Calculated properties

metathesis reaction Sn(CH<sub>3</sub>)<sub>4</sub> + GeH<sub>4</sub> → SnH(CH<sub>3</sub>)<sub>3</sub> + GeH<sub>3</sub>CH<sub>3</sub> in the gas phase; PW6B95-D3(BJ)//ωB97X-D3(BJ) (remark: not checked against measurements); activation enthalpy ΔH‡ at 298 K for the singlet pathway from isolated reactants: 269.8 kJ/mol
the gas-phase protolysis Rh(MeCp)(chd) + PH3 → Rh(PH2)(chd) + MeCpH, MeCpH: 1-methylcyclopentadiene, chd: 1,3-cyclohexadiene; r2SCAN-D4//ωB97X-D3(BJ) (remark: the same calculation in ωB97M-V missed its lab check on activation energies; the saddle lies below the separated products); activation enthalpy ΔH‡ at 298 K for the singlet pathway from isolated reactants: 88.0 kJ/mol
gas-phase ligand exchange NbH3Cp2 + SiH2Cl2 → NbH2Cp2Cl + SiH3Cl; PW6B95-D3(BJ)//ωB97X-D3(BJ) (remark: not checked against measurements; part of the path wasn't followed, so the barrier may be higher); activation enthalpy ΔH‡ at 298 K for the singlet pathway from isolated reactants: 71.9 kJ/mol
CoCl<sub>2</sub> + HCOOH → Co(HCOO)Cl + HCl (gas-phase protonolysis); PBE0-D3(BJ)//ωB97X-D3(BJ) (remark: the same calculation in ωB97M-V missed its lab check on activation energies; the saddle lies below the separated products); activation enthalpy ΔH‡ at 298 K (quartet pathway, relative to isolated reactants): -26.0 kJ/mol
SiH<sub>2</sub>IN(CH<sub>3</sub>)<sub>2</sub> + HI → SiHI<sub>2</sub>N(CH<sub>3</sub>)<sub>2</sub> + H<sub>2</sub> (gas-phase protonolysis); PBE0-D3(BJ)//ωB97X-D3(BJ) (remark: the same calculation in ωB97M-V missed its lab check on activation energies); activation enthalpy ΔH‡ at 298 K for the singlet pathway from isolated reactants: 109.4 kJ/mol
vapor-phase SiF<sub>2</sub> insertion into a bond of Ti(CH<sub>3</sub>)Cl<sub>3</sub> producing Ti(SiF<sub>2</sub>CH<sub>3</sub>)Cl<sub>3</sub>; ωB97M-V//ωB97X-D3(BJ) (remark: this method missed its lab check on activation energies); activation enthalpy ΔH‡ at 298 K for the singlet pathway from isolated reactants: 11.6 kJ/mol
the gas-phase abstraction Ti(N(CH3)2)2Cl2 + NH2 → Ti(CH3NCH2)(N(CH3)2)Cl2 + NH3; PW6B95-D3(BJ)//ωB97X-D3(BJ) (remark: the same calculation in ωB97M-V missed its lab check on activation energies); Δ‡H at 298 K (doublet PES, referenced to separated reactants): -7.1 kJ/mol
Sn(CH<sub>3</sub>)<sub>3</sub>(NH<sub>2</sub>) + NH<sub>3</sub> → Sn(CH<sub>3</sub>)<sub>2</sub>(NH<sub>2</sub>)<sub>2</sub> + CH<sub>4</sub> (gas-phase protonolysis); PBE0-D3(BJ)//ωB97X-D3(BJ) (remark: the same calculation in ωB97M-V missed its lab check on activation energies); activation enthalpy ΔH‡ at 298 K for the singlet pathway from isolated reactants: 149.5 kJ/mol
metathesis reaction Rh(C<sub>2</sub>H<sub>5</sub>)<sub>2</sub>Cl + Zn(C<sub>2</sub>H<sub>5</sub>)<sub>2</sub> → Rh(C<sub>2</sub>H<sub>5</sub>)<sub>3</sub> + Zn(C<sub>2</sub>H<sub>5</sub>)Cl in the gas phase; ωB97M-V//ωB97X-D3(BJ) (remark: not checked against measurements; the saddle lies below the separated products); activation enthalpy ΔH‡ at 298 K for the singlet pathway from isolated reactants: -64.9 kJ/mol
metathesis reaction MoH<sub>2</sub>Cl<sub>2</sub> + BH<sub>3</sub> → MoH<sub>3</sub>Cl + BH<sub>2</sub>Cl in the gas phase; PBE0-D3(BJ)//ωB97X-D3(BJ) (remark: not checked against measurements; the saddle lies below the separated products); enthalpic barrier at 298 K from infinitely separated reactants along the triplet reaction path: -44.7 kJ/mol
Sn(CH<sub>3</sub>)(NH<sub>2</sub>)<sub>3</sub> + NH<sub>3</sub> → Sn(NH<sub>2</sub>)<sub>4</sub> + CH<sub>4</sub> (gas-phase protonolysis); r2SCAN-D4//ωB97X-D3(BJ) (remark: the same calculation in ωB97M-V missed its lab check on activation energies); activation enthalpy ΔH‡ at 298 K for the singlet pathway from isolated reactants: 129.8 kJ/mol
gas-phase protolysis TaH3Cp2 + HCOOH → TaH2(HCOO)Cp2 + H2; r2SCAN-D4//ωB97X-D3(BJ) (remark: the same calculation in ωB97M-V missed its lab check on activation energies); activation enthalpy ΔH‡ at 298 K for the singlet pathway from isolated reactants: 72.4 kJ/mol
vapor-phase exchange reaction of SiH(CH<sub>3</sub>)<sub>2</sub>(N(CH<sub>3</sub>)<sub>2</sub>) with AlH<sub>3</sub> producing SiH<sub>2</sub>(CH<sub>3</sub>)(N(CH<sub>3</sub>)<sub>2</sub>) and AlH<sub>2</sub>(CH<sub>3</sub>); PW6B95-D3(BJ)//ωB97X-D3(BJ) (remark: not checked against measurements); activation enthalpy ΔH‡ at 298 K for the singlet pathway from isolated reactants: 41.3 kJ/mol
addition OsO<sub>4</sub>(g) + GeH<sub>4</sub>(g) → OsO<sub>2</sub>(GeH<sub>3</sub>O)(OH)(g); CCSD(T)//ωB97X-D3(BJ) (remark: not checked against measurements; its basis overbinds saddles with such heavy atoms, so the barrier is probably too low); activation enthalpy ΔH‡ at 298 K for the singlet pathway from isolated reactants: 63.4 kJ/mol
InF<sub>3</sub> + PH<sub>3</sub> → In(PH<sub>2</sub>)F<sub>2</sub> + HF (gas-phase protonolysis); ωB97M-V//ωB97X-D3(BJ) (remark: this method missed its lab check on activation energies); activation enthalpy ΔH‡ at 298 K for the singlet pathway from isolated reactants: 9.0 kJ/mol
gas-phase protolysis Ti(CH3)2Cp2 + HCOOH → Ti(HCOO)(CH3)Cp2 + CH4; PW6B95-D3(BJ)//ωB97X-D3(BJ) (remark: the same calculation in ωB97M-V missed its lab check on activation energies); activation enthalpy ΔH‡ at 298 K for the singlet pathway from isolated reactants: 27.7 kJ/mol
gas-phase abstraction reaction Al(CH<sub>3</sub>CH(CH<sub>3</sub>)O)(CH<sub>3</sub>)<sub>2</sub> + CF<sub>3</sub> → Al(CH<sub>3</sub>CH(CH<sub>2</sub>)O)(CH<sub>3</sub>)<sub>2</sub> + CHF<sub>3</sub>; r2SCAN-D4//ωB97X-D3(BJ) (remark: the same calculation in ωB97M-V missed its lab check on activation energies); Δ‡H at 298 K (doublet PES, referenced to separated reactants): 8.8 kJ/mol
the gas-phase protolysis MoO2BrI + HI → MoO2I2 + HBr; PW6B95-D3(BJ)//ωB97X-D3(BJ) (remark: the same calculation in ωB97M-V missed its lab check on activation energies); activation enthalpy ΔH‡ at 298 K for the singlet pathway from isolated reactants: 49.6 kJ/mol
vapor-phase exchange reaction of Si(CH<sub>3</sub>)<sub>3</sub>(N(CH<sub>3</sub>)<sub>2</sub>) with GeH<sub>4</sub> producing SiH(CH<sub>3</sub>)<sub>2</sub>(N(CH<sub>3</sub>)<sub>2</sub>) and GeH<sub>3</sub>CH<sub>3</sub>; PBE0-D3(BJ)//ωB97X-D3(BJ) (remark: not checked against measurements); activation enthalpy ΔH‡ at 298 K for the singlet pathway from isolated reactants: 301.3 kJ/mol
the gas-phase oxidative addition Rh(hfac)(CO)2 + SiH2Cl2 → Rh(SiH2Cl)(hfac)Cl(CO)2, hfac: hexafluoroacetylacetonate; PBE0-D3(BJ)//ωB97X-D3(BJ) (remark: the same calculation in ωB97M-V missed its lab check on activation energies); activation enthalpy ΔH‡ at 298 K for the singlet pathway from isolated reactants: 87.0 kJ/mol
gas-phase abstraction Ru(CH2CHCH2)2(cod) + CH3 → Ru(cyclo[CH2CH2CHCHCH2CHCHCH])(CH2CHCH2)2 + CH4, cod: 1,5-cyclooctadiene; r2SCAN-D4//ωB97X-D3(BJ) (remark: the same calculation in ωB97M-V missed its lab check on activation energies); Δ‡H at 298 K (doublet PES, referenced to separated reactants): 16.6 kJ/mol
metathesis reaction ZrF<sub>4</sub> + SiH<sub>2</sub>I<sub>2</sub> → ZrF<sub>3</sub>I + SiH<sub>2</sub>FI in the gas phase; ωB97M-V//ωB97X-D3(BJ) (remark: not checked against measurements); activation enthalpy ΔH‡ at 298 K for the singlet pathway from isolated reactants: 35.3 kJ/mol
metathesis reaction SiBr<sub>3</sub>CH<sub>3</sub> + Al(CH<sub>3</sub>)<sub>3</sub> → SiBr<sub>2</sub>(CH<sub>3</sub>)<sub>2</sub> + Al(CH<sub>3</sub>)<sub>2</sub>Br in the gas phase; ωB97M-V//ωB97X-D3(BJ) (remark: not checked against measurements); activation enthalpy ΔH‡ at 298 K for the singlet pathway from isolated reactants: 77.8 kJ/mol
the gas-phase protolysis WHCl5 + H2 → WH2Cl4 + HCl; ωB97M-V//ωB97X-D3(BJ) (remark: this method missed its lab check on activation energies; a lower saddle may exist); activation enthalpy ΔH‡ at 298 K for the singlet pathway from isolated reactants: 86.6 kJ/mol
the gas-phase protolysis SiH2I2 + CH3SH → SiH2ISCH3 + HI; ωB97M-V//ωB97X-D3(BJ) (remark: this method missed its lab check on activation energies; part of the path wasn't followed, so the barrier may be higher); activation enthalpy ΔH‡ at 298 K for the singlet pathway from isolated reactants: 68.8 kJ/mol
abstraction RhH(PF<sub>3</sub>)<sub>4</sub>(g) + Cl(g) → Rh(PF<sub>3</sub>)<sub>4</sub>(g) + HCl(g); PBE0-D3(BJ)//ωB97X-D3(BJ) (remark: the same calculation in ωB97M-V missed its lab check on activation energies); Δ‡H at 298 K (doublet PES, referenced to separated reactants): -72.0 kJ/mol
vapor-phase reaction of the amidinate Rh(Me-amd)(CO)<sub>2</sub> with HI yielding RhH(Me-amd)I(CO)<sub>2</sub>, Me-amd: N,N'-dimethylacetamidinate; r2SCAN-D4//ωB97X-D3(BJ) (remark: the same calculation in ωB97M-V missed its lab check on activation energies); activation enthalpy ΔH‡ at 298 K for the singlet pathway from isolated reactants: -12.7 kJ/mol
gas-phase oxidative addition Mo(EtCp)2 + H2 → MoH2(EtCp)2; ωB97M-V//ωB97X-D3(BJ) (remark: this method missed its lab check on activation energies); enthalpic barrier at 298 K from infinitely separated reactants along the triplet reaction path: 76.4 kJ/mol
gas-phase abstraction Ru(acac)3 + CH3 → Ru(CH3C(O)CHC(CH2)O)(acac)2 + CH4, acac: acetylacetonate; r2SCAN-D4//ωB97X-D3(BJ) (remark: the same calculation in ωB97M-V missed its lab check on activation energies); enthalpic barrier at 298 K from infinitely separated reactants along the triplet reaction path: 15.6 kJ/mol
the gas-phase abstraction Ni(Me-amd)2 + CH3 → Ni(CH3NC(CH2)NCH3)(Me-amd) + CH4, Me-amd: N,N'-dimethylacetamidinate; PW6B95-D3(BJ)//ωB97X-D3(BJ) (remark: the same calculation in ωB97M-V missed its lab check on activation energies); Δ‡H at 298 K (doublet PES, referenced to separated reactants): 30.8 kJ/mol
Ga(C<sub>2</sub>H<sub>5</sub>)<sub>3</sub> + HBr → Ga(C<sub>2</sub>H<sub>5</sub>)<sub>2</sub>Br + C<sub>2</sub>H<sub>6</sub> (gas-phase protonolysis); PBE0-D3(BJ)//ωB97X-D3(BJ) (remark: the same calculation in ωB97M-V missed its lab check on activation energies); activation enthalpy ΔH‡ at 298 K for the singlet pathway from isolated reactants: -10.3 kJ/mol
the gas-phase reaction Mo(N(CH3)2)4 + Si(OH)(NH2)3 → Mo(OSi(NH2)3)(N(CH3)2)3 + HN(CH3)2, second reactant: a molecular model of a silanol on nitride; surface modeled: silicon nitride; PW6B95-D3(BJ)//ωB97X-D3(BJ) (remark: not checked against measurements); activation enthalpy ΔH‡ at 298 K for the singlet pathway from isolated reactants: -9.6 kJ/mol